formula, space group, case, theory, remark, result
PbGeNAs, P3m1, -, DFT-PBE, -, N(E) within ~0.2 eV of EF 0.333 states/eV per atom
Fe2Co3Ni3, P4mm, +1% uniaxial strain along [001], DFT-PBEsol, -, N(E) within ~0.2 eV of EF 0.829 states/eV per atom; electron spin polarization in an energy window around EF -53.87 %; largest on-site spin moment 2.692 μ_B
TiSnTaSe6, -, "ultrathin sheet, on the lattice of TiSnTaS6", DFT-PBEsol, -, N(E) within ~0.2 eV of EF 0.273 states/eV per atom
SbAgSn2Al2, P-6m2, -, DFT (r2SCAN), doubtful, N(E) within ~0.2 eV of EF 0.329 states/eV per atom
Zr6TiTe2, P-62m, -, RPBE, -, N(E) within ~0.2 eV of EF 0.914 states/eV per atom
AuAlSbCl, R3m, at 1.5 GPa, LAK, -, N(E) within ~0.2 eV of EF 0.310 states/eV per atom; average Fermi velocity 7.043 10⁵ m/s
Li3Pd, I4/mmm, -, DFT (r2SCAN), -, N(E) within ~0.2 eV of EF 0.271 states/eV per atom
WMo, Cmmm, +1.6% uniaxial strain along [001], AM05, -, N(E) within ~0.2 eV of EF 0.540 states/eV per atom; average Fermi velocity 7.866 10⁵ m/s; uniaxial tensile stress (negative in compression) 5.502 GPa